Simulation summary

Calculations on Fe2NiZnC (P4/mmm) with PBEsol yield an atomic volume of 10.3 A^3/atom. With PBEsol, we obtain for InPO₄ (I-4) (remark: doubtful) a direction-averaged hole mass m_h (harmonic mean) of 4.335 m0. With PBEsol, we obtain for PbSnTeSe (P2₁/m) ([100]–[010] shear strain: +1.2%) a strain energy of 0.395 meV atom⁻¹ and a σ_shear of 0.355 GPa. With HSE06, we obtain for Na₂ZnSiTe₄ (I-4) an electron effective mass m* of 1.33 m0. With r2SCAN, we obtain for BeHgS2 (I-42d) a density ρ of 5.893 g cm⁻³, an avg. NN distance r_NN of 2.235 Å, a lattice constant a of 5.487 Å, a unit-cell parameter c of 10.25 Å and a closest interatomic contact involving mercury of 2.564 Å. With LDA, we obtain for Al₇Sb (P-6m2) a ΔE_f of 0.12 eV atom⁻¹. Calculations on Sr₂MnO₂Cl₂ (I4/mmm) (uniaxially strained by -0.8% along [001]) with PBEsol yield a wavenumber of the lowest-lying optical phonon at the Brillouin zone centre (negative if imaginary) of 86.65 cm-1. Calculations on AgAuS₂ (C2/m) with HSE06+D3(BJ) (remark: without LO-TO splitting) yield a highest Γ-point phonon frequency of 350 cm-1.